Relaxed structures from a DFT study of Ni on In's site at the In core of the 90° Shockley partial in InP (F-43m)

They can include metastable forms and reference structures, such as a clean host or a free molecule. Learned potentials proposed many of the starting structures, and made any amorphous part.

The defect in the dipole's cell (In287NiP288, charge +3), relaxed in r2SCAN:
576
Lattice="20.4103 -20.5032 0.021 22.9027 20.5032 -0.0398 0 0 16.707" pbc="T T T"
P 16.286 -14.104 0.012
In 18.702 -13.244 0.012
In 25.9 -13.18 0.012
P 11.417 -10.694 0.025
P 18.676 -10.684 0.012
P 25.878 -10.636 0.007
In 13.841 -9.823 0.009
In 21.087 -9.822 0.01
In 28.275 -9.782 0.007
P 21.134 -7.263 0.01
P 28.303 -7.234 0.009
In 16.326 -6.414 0.007
In 23.541 -6.39 0.009
In 30.707 -6.406 0.03
In 9.024 -6.334 0.015
P 16.452 -3.851 0.007
P 37.716 -3.92 0.003
P 23.68 -3.83 0.004
P 30.787 -3.844 0.014
P 9.038 -3.736 0.011
In 18.898 -2.999 0.007
In 26.087 -2.948 -0.002
P 19.211 -0.448 0.024
In 21.653 0.437 -0.002
P 36.891 2.928 -0.006
P 14.81 2.984 0.006
P 22.005 2.982 -0.001
P 7.958 3.104 -0.006
In 17.234 3.821 0.008
In 24.438 3.865 -0.006
P 31.871 6.347 0.041
P 17.369 6.376 0.013
P 24.572 6.421 0
In 19.773 7.247 0.003
In 34.301 7.224 -0.005
In 12.676 7.318 0
In 27.001 7.269 0.003
P 12.662 9.844 0
P 19.822 9.805 0.009
P 27.061 9.838 -0.004
In 15.06 10.658 0.043
In 22.222 10.68 -0.005
In 29.485 10.697 0.008
P 22.198 13.244 -0.014
P 29.501 13.28 -0.014
In 17.411 14.037 0.001
In 24.605 14.098 -0.022
In 19.665 17.495 -0.031
P 11.712 -0.368 0.09
In 14.331 0.464 0.07
In 31.853 3.768 0.114
In 10.272 4.105 0.059
P 15.022 13.2 0.096
In 33.195 -3.076 0.294
In 8.866 0.726 0.367
P 33.947 -0.607 0.905
P 36.024 -0.626 1.742
Ni 11.115 0.75 1.81
P 30.032 -0.488 2.009
P 7.297 -0.426 2.043
In 25.325 0.449 1.998
In 40.908 0.444 2.024
P 11.279 2.93 2.035
In 23.261 17.509 2.042
P 22.931 20.064 2.009
P 17.654 -17.515 2.086
In 20.06 -16.651 2.088
P 19.924 -14.1 2.094
P 27.092 -14.02 2.102
In 15.029 -13.287 2.101
In 22.321 -13.234 2.094
P 15.037 -10.706 2.102
P 22.289 -10.68 2.094
P 29.446 -10.616 2.102
In 31.865 -9.859 2.101
In 10.208 -9.805 2.114
In 17.46 -9.837 2.102
In 24.682 -9.804 2.097
P 17.513 -7.268 2.106
P 24.719 -7.253 2.093
P 31.852 -7.329 2.101
P 10.238 -7.215 2.105
In 12.679 -6.369 2.089
In 19.939 -6.411 2.099
In 27.116 -6.398 2.093
P 5.276 -3.827 2.094
P 12.755 -3.796 2.07
P 20.077 -3.848 2.103
P 27.22 -3.845 2.082
In 36.529 -3.137 2.105
In 7.713 -2.986 2.104
In 15.231 -3.002 2.091
In 22.502 -2.97 2.087
In 29.62 -3.028 2.098
P 15.541 -0.449 2.116
P 22.867 -0.425 2.064
In 18.014 0.417 2.104
In 4.814 0.461 2.059
P 4.434 2.996 2.08
P 18.397 2.955 2.089
P 25.661 2.993 2.066
In 35.546 3.703 2.081
In 20.817 3.838 2.082
In 28.128 3.818 2.075
In 13.634 3.874 2.08
In 6.776 3.951 2.063
P 35.506 6.299 2.071
P 13.791 6.42 2.09
P 20.957 6.394 2.09
P 28.218 6.385 2.083
In 16.199 7.239 2.1
In 30.658 7.219 2.132
In 23.367 7.27 2.086
In 9.058 7.363 2.078
P 16.234 9.789 2.121
P 23.424 9.831 2.084
P 30.696 9.803 2.096
In 18.628 10.653 2.097
In 25.839 10.686 2.081
P 18.598 13.209 2.097
P 25.828 13.253 2.069
In 20.985 14.082 2.076
In 28.246 14.105 2.071
P 20.872 16.643 2.055
In 34.237 -6.519 2.231
P 33.026 2.88 2.252
P 34.176 -3.985 2.419
In 32.344 0.414 2.648
P 11.678 -0.259 3.737
P 39.611 -0.438 4.041
In 28.8 0.428 4.042
In 37.115 0.423 3.989
In 11.528 -2.823 4.121
P 3.631 -0.449 4.128
P 26.402 -0.428 4.133
In 1.196 0.433 4.135
In 14.292 0.467 4.144
In 8.135 0.641 4.139
P 14.822 2.982 4.144
P 36.864 2.963 4.148
In 39.305 3.828 4.127
In 10.336 4.014 4.089
P 24.478 16.648 4.135
In 19.664 17.524 4.131
P 21.254 -17.525 4.178
In 23.635 -16.643 4.181
P 16.282 -14.116 4.183
P 23.511 -14.096 4.186
In 18.699 -13.254 4.18
In 25.887 -13.209 4.193
P 11.418 -10.708 4.196
P 18.679 -10.694 4.183
P 25.852 -10.668 4.19
In 13.836 -9.815 4.19
In 21.089 -9.83 4.183
In 28.241 -9.821 4.191
P 21.137 -7.272 4.181
P 28.247 -7.29 4.188
P 13.875 -7.232 4.189
In 30.665 -6.569 4.196
In 16.314 -6.387 4.194
In 23.541 -6.396 4.18
In 9.021 -6.324 4.192
P 30.643 -4.05 4.172
P 37.726 -3.898 4.204
P 16.417 -3.817 4.209
P 23.673 -3.84 4.173
P 9.04 -3.718 4.187
In 3.98 -3.006 4.167
In 18.877 -2.984 4.187
In 26.079 -2.976 4.168
P 19.191 -0.433 4.199
In 21.662 0.433 4.16
P 29.329 2.946 4.186
P 22.012 2.978 4.161
P 7.948 3.137 4.18
In 17.242 3.829 4.173
In 24.446 3.848 4.154
P 31.865 6.337 4.244
P 17.368 6.384 4.188
P 24.576 6.409 4.165
P 10.244 6.534 4.164
In 19.772 7.246 4.178
In 34.301 7.207 4.166
In 12.65 7.32 4.171
In 27.003 7.261 4.168
P 19.819 9.801 4.182
P 27.06 9.831 4.166
P 12.645 9.85 4.181
In 15.058 10.629 4.215
In 22.218 10.673 4.173
In 29.485 10.692 4.177
P 22.189 13.233 4.164
P 29.498 13.276 4.158
In 17.409 14.049 4.189
In 24.592 14.086 4.154
In 31.834 3.758 4.336
P 15.038 13.165 4.269
In 32.93 -3.11 4.497
P 32.244 -0.624 5.133
P 30.16 -0.619 5.952
P 36.15 -0.499 6.138
In 40.852 0.428 6.138
In 11.298 0.625 6.055
In 29.583 -3.113 6.246
In 7.647 -3.002 6.241
P 7.196 -0.441 6.223
P 22.853 -0.425 6.247
In 4.745 0.444 6.224
In 25.283 0.462 6.241
P 11.412 3.13 6.236
In 28.09 3.844 6.245
P 25.811 13.237 6.244
In 20.987 14.094 6.249
In 28.226 14.08 6.24
P 20.861 16.654 6.224
In 23.251 17.513 6.219
P 22.897 20.065 6.168
P 17.62 -17.526 6.26
In 20.032 -16.663 6.262
P 19.909 -14.109 6.272
P 27.086 -14.045 6.282
In 15.074 -13.246 6.277
In 22.306 -13.241 6.274
P 15.057 -10.679 6.274
P 22.279 -10.687 6.275
P 29.446 -10.631 6.278
In 10.212 -9.813 6.283
In 17.48 -9.829 6.271
In 24.67 -9.809 6.276
In 31.859 -9.848 6.296
P 17.53 -7.266 6.266
P 24.706 -7.26 6.274
P 31.853 -7.313 6.306
P 10.231 -7.222 6.278
In 19.951 -6.407 6.269
In 27.105 -6.423 6.28
In 12.658 -6.322 6.263
P 5.228 -3.853 6.259
P 27.185 -3.873 6.27
P 20.088 -3.848 6.261
P 12.702 -3.717 6.252
In 22.51 -2.972 6.261
In 36.527 -3.046 6.279
In 15.199 -2.921 6.296
P 15.431 -0.356 6.326
In 17.951 0.435 6.275
P 4.405 2.984 6.25
P 18.416 2.967 6.255
P 25.637 3.003 6.253
In 20.836 3.837 6.25
In 35.645 3.828 6.281
In 6.749 3.921 6.278
In 13.828 3.929 6.266
P 20.967 6.396 6.262
P 28.205 6.403 6.264
P 35.557 6.387 6.256
P 13.823 6.463 6.257
In 30.644 7.24 6.309
In 9.052 7.341 6.25
In 16.229 7.272 6.283
In 23.376 7.262 6.254
P 16.243 9.814 6.306
P 23.423 9.823 6.259
P 30.691 9.815 6.272
In 18.64 10.658 6.271
In 25.837 10.671 6.254
P 18.606 13.208 6.269
In 34.249 -6.513 6.373
P 33.217 2.935 6.434
P 34.205 -3.971 6.489
In 33.858 0.462 6.82
P 10.543 -0.503 8.174
In 29.09 0.442 8.193
In 37.394 0.396 8.175
P 13.882 -7.231 8.336
In 16.325 -6.405 8.348
P 16.455 -3.841 8.331
In 11.303 -3 8.293
In 18.903 -2.985 8.348
In 26.087 -2.942 8.348
P 3.616 -0.455 8.327
P 19.224 -0.437 8.321
P 26.587 -0.413 8.257
P 39.798 -0.45 8.287
In 1.162 0.426 8.315
In 21.662 0.442 8.322
P 36.892 2.925 8.35
P 7.944 3.035 8.34
P 22.011 2.985 8.346
P 29.362 2.979 8.313
In 39.309 3.835 8.329
In 24.441 3.86 8.343
In 10.28 4.002 8.33
P 10.249 6.519 8.329
In 34.3 7.224 8.349
In 12.661 7.305 8.346
P 27.041 9.815 8.349
In 22.235 10.693 8.348
P 29.442 13.224 8.339
P 22.193 13.252 8.341
In 24.597 14.094 8.333
P 24.478 16.655 8.314
In 19.669 17.496 8.325
P 21.24 -17.528 8.351
In 23.619 -16.646 8.354
P 16.289 -14.111 8.367
P 23.516 -14.094 8.361
In 18.704 -13.25 8.366
In 25.888 -13.184 8.358
P 11.416 -10.694 8.379
P 18.68 -10.69 8.362
P 25.876 -10.64 8.362
In 13.837 -9.814 8.359
In 21.088 -9.823 8.363
In 28.273 -9.785 8.366
P 21.138 -7.263 8.36
P 28.304 -7.237 8.368
In 8.956 -6.426 8.366
In 23.541 -6.385 8.36
In 30.708 -6.41 8.384
P 8.875 -3.856 8.354
P 37.719 -3.918 8.358
P 23.682 -3.825 8.351
P 30.789 -3.847 8.368
In 3.984 -3.012 8.354
In 8.21 0.502 8.354
P 14.982 3.108 8.359
In 17.362 3.913 8.36
P 31.87 6.346 8.394
P 24.568 6.415 8.35
P 17.425 6.451 8.369
In 19.821 7.289 8.356
In 26.995 7.252 8.355
P 12.652 9.834 8.352
P 19.838 9.837 8.363
In 15.053 10.656 8.395
In 29.464 10.654 8.362
P 15.02 13.199 8.449
In 17.411 14.038 8.355
In 31.851 3.767 8.467
In 33.198 -3.079 8.648
In 14.507 0.602 8.555
P 33.949 -0.608 9.26
In 12.028 0.677 9.858
P 36.025 -0.628 10.098
P 12.749 -3.729 10.333
In 25.33 0.454 10.345
P 17.655 -17.519 10.447
P 27.083 -14.038 10.44
P 15.038 -10.708 10.444
P 22.287 -10.682 10.449
In 17.463 -9.84 10.448
In 24.678 -9.801 10.448
P 17.518 -7.271 10.442
P 24.717 -7.249 10.447
In 19.941 -6.408 10.445
In 27.113 -6.392 10.446
In 12.674 -6.33 10.408
P 20.085 -3.844 10.439
P 27.217 -3.838 10.435
In 15.276 -2.97 10.417
In 22.508 -2.962 10.435
P 30.026 -0.486 10.361
P 22.874 -0.416 10.401
In 4.729 0.435 10.434
In 40.927 0.441 10.398
P 4.397 2.978 10.422
P 25.662 2.998 10.422
P 11.431 3.104 10.379
In 35.546 3.703 10.435
In 28.129 3.819 10.43
In 6.732 3.934 10.382
In 20.861 3.854 10.448
In 13.8 3.998 10.412
P 35.505 6.3 10.425
P 20.98 6.408 10.447
P 28.219 6.387 10.44
P 13.839 6.516 10.45
In 9.058 7.327 10.417
In 23.384 7.276 10.443
P 23.428 9.835 10.44
In 25.84 10.682 10.438
P 25.814 13.246 10.426
In 20.995 14.095 10.436
In 28.228 14.088 10.43
P 20.879 16.654 10.416
In 23.268 17.516 10.41
P 22.961 20.073 10.409
In 20.06 -16.655 10.452
P 19.924 -14.103 10.452
In 15.029 -13.288 10.452
In 22.32 -13.237 10.452
P 29.447 -10.645 10.452
In 31.86 -9.866 10.455
In 10.212 -9.803 10.471
P 31.85 -7.336 10.456
P 10.238 -7.21 10.454
P 5.232 -3.847 10.457
In 36.53 -3.14 10.461
In 7.662 -3.027 10.478
In 29.618 -3.027 10.45
P 7.191 -0.465 10.468
P 15.798 -0.458 10.488
In 18.194 0.428 10.476
P 18.457 2.979 10.454
In 30.659 7.218 10.488
In 16.251 7.294 10.458
P 16.252 9.832 10.478
P 30.698 9.803 10.452
In 18.647 10.679 10.455
P 18.606 13.229 10.454
In 34.235 -6.523 10.586
P 33.025 2.881 10.606
P 34.177 -3.988 10.774
In 32.34 0.415 10.999
P 12.009 -0.365 12.281
In 37.116 0.425 12.344
P 39.612 -0.437 12.403
In 28.796 0.43 12.396
P 21.265 -17.526 12.543
In 23.648 -16.652 12.548
P 16.283 -14.114 12.536
P 23.515 -14.103 12.543
In 18.7 -13.252 12.536
In 25.888 -13.21 12.536
P 18.677 -10.691 12.535
P 25.853 -10.669 12.537
In 13.836 -9.812 12.526
In 21.087 -9.827 12.536
In 28.242 -9.823 12.533
P 21.133 -7.267 12.533
P 28.245 -7.292 12.535
P 13.877 -7.228 12.504
In 30.663 -6.569 12.549
In 16.323 -6.406 12.533
In 23.537 -6.391 12.533
In 9.033 -6.306 12.545
P 30.64 -4.051 12.524
P 16.448 -3.841 12.527
P 23.668 -3.835 12.526
P 9.069 -3.689 12.539
In 18.903 -2.986 12.531
In 26.075 -2.97 12.522
In 11.597 -2.919 12.473
P 26.395 -0.422 12.489
In 1.252 0.436 12.543
In 14.558 0.415 12.52
In 21.737 0.439 12.534
P 29.328 2.948 12.542
P 14.854 2.978 12.499
P 22.032 2.988 12.536
P 36.866 2.965 12.503
P 7.913 3.144 12.496
In 17.266 3.834 12.529
In 39.308 3.83 12.485
In 24.46 3.857 12.519
In 10.312 3.967 12.47
P 17.386 6.39 12.543
P 24.586 6.418 12.527
P 10.249 6.496 12.5
In 34.301 7.21 12.52
In 12.648 7.322 12.535
In 19.789 7.254 12.533
In 27.011 7.271 12.526
P 19.83 9.81 12.537
P 27.068 9.842 12.523
P 12.641 9.852 12.54
In 22.228 10.683 12.53
In 29.493 10.705 12.532
P 22.201 13.244 12.523
P 29.511 13.292 12.513
In 17.409 14.051 12.548
In 24.605 14.099 12.518
P 24.499 16.663 12.501
In 19.665 17.525 12.491
P 11.418 -10.704 12.552
P 37.727 -3.897 12.562
In 4.003 -2.987 12.554
P 3.718 -0.423 12.602
P 19.298 -0.445 12.585
In 7.955 0.654 12.563
P 31.865 6.34 12.601
In 15.057 10.631 12.576
P 15.038 13.167 12.627
In 31.833 3.76 12.69
In 32.928 -3.11 12.85
P 32.239 -0.624 13.484
P 30.156 -0.62 14.305
P 36.141 -0.499 14.487
In 40.857 0.435 14.496
In 11.406 0.645 14.497
P 22.902 20.066 14.536
P 17.63 -17.519 14.617
In 20.044 -16.658 14.624
P 19.912 -14.104 14.628
P 27.094 -14.02 14.63
In 15.073 -13.24 14.627
In 22.312 -13.24 14.63
P 15.053 -10.672 14.619
P 22.279 -10.685 14.628
P 29.45 -10.622 14.619
In 10.214 -9.804 14.641
In 17.478 -9.828 14.625
In 24.672 -9.811 14.627
P 17.526 -7.266 14.622
P 24.703 -7.261 14.625
P 10.244 -7.21 14.63
In 12.687 -6.37 14.61
In 19.948 -6.409 14.625
In 27.103 -6.424 14.629
P 27.181 -3.874 14.622
P 5.321 -3.789 14.623
P 12.775 -3.788 14.586
P 20.087 -3.85 14.623
In 29.579 -3.113 14.598
In 15.255 -2.986 14.623
In 22.511 -2.973 14.621
In 36.524 -3.045 14.632
In 7.753 -2.899 14.636
P 22.873 -0.428 14.638
In 18.045 0.421 14.643
In 25.297 0.464 14.613
P 4.445 2.981 14.613
P 18.403 2.963 14.627
P 25.645 3.005 14.617
P 11.341 3.15 14.626
In 20.827 3.84 14.618
In 28.095 3.85 14.604
In 35.643 3.83 14.634
In 13.776 3.908 14.594
In 6.771 3.954 14.632
P 13.816 6.445 14.612
P 20.967 6.398 14.623
P 28.21 6.41 14.622
P 35.557 6.389 14.609
In 16.223 7.258 14.632
In 23.379 7.272 14.614
In 9.061 7.352 14.581
P 23.436 9.836 14.616
P 30.695 9.825 14.627
In 18.638 10.652 14.625
In 25.852 10.696 14.612
P 18.608 13.203 14.625
P 25.849 13.268 14.601
In 20.989 14.093 14.606
In 28.27 14.132 14.601
P 20.868 16.654 14.582
In 23.258 17.515 14.581
In 31.861 -9.84 14.654
P 31.852 -7.307 14.66
In 34.248 -6.51 14.728
P 15.563 -0.431 14.693
In 4.962 0.458 14.691
In 30.646 7.248 14.666
P 16.242 9.802 14.661
P 34.202 -3.969 14.843
P 7.579 -0.308 14.846
P 33.216 2.937 14.787
In 33.852 0.463 15.171
In 37.384 0.399 16.521
P 39.782 -0.453 16.628
P 26.595 -0.419 16.623
In 29.095 0.439 16.551
P 21.269 -17.518 16.706
In 23.656 -16.642 16.716
P 23.528 -14.091 16.714
P 13.886 -7.247 16.705
In 4.018 -2.999 16.706
In 11.533 -2.942 16.677
P 3.665 -0.442 16.685
In 1.195 0.438 16.661
P 29.366 2.977 16.669
In 39.307 3.842 16.679
P 10.254 6.603 16.682
P 24.505 16.663 16.665
